DFT results

compound & system & functional & remark & result \\
\hline
H$_2$O-based thermal ALD of iridium on Ir(111) from the acetylacetonate precursor Ir(C$_2$H$_4$)$_2$(acac) & doses: 10 Pa for 2 s then 100 Pa for 10 s, with 5 s purges, acac: acetylacetonate & a mean-field microkinetic model on r2SCAN+rVV10//rev-vdW-DF2 (worse than guessing on published processes) & this model missed its lab check; the model has no sink for the precursor's carbon, so any that stays limits growth; no growth of Ir, with solid C favoured; that may be false, as this functional puts deposition too far uphill; not yet steady & net GPC (Ir, 100 °C) 0.011 atoms/nm² \\
thermal ALD of IrSi on Si-terminated IrSi(011) (axes b < a < c) from Ir(Me-amd)(CO)2, then SiH2Cl2 & doses: 10 Pa for 2 s then 100 Pa for 10 s, with 5 s purges, Me-amd: N,N'-dimethylacetamidinate & a mean-field microkinetic model on r2SCAN+rVV10//rev-vdW-DF2 (worse than guessing on published processes) & this model missed its lab check; growth from the precursor alone may be false; the precursor already loosens a ligand as it lands; the model has no sink for the precursor's carbon, so any that stays limits growth; unlimited, CVD-like growth from an endless supply of gas, with solid C favoured & net GPC (Ir, 300 °C) 1.1 atoms/nm²; net GPC (Si, 300 °C) 1.1 atoms/nm² \\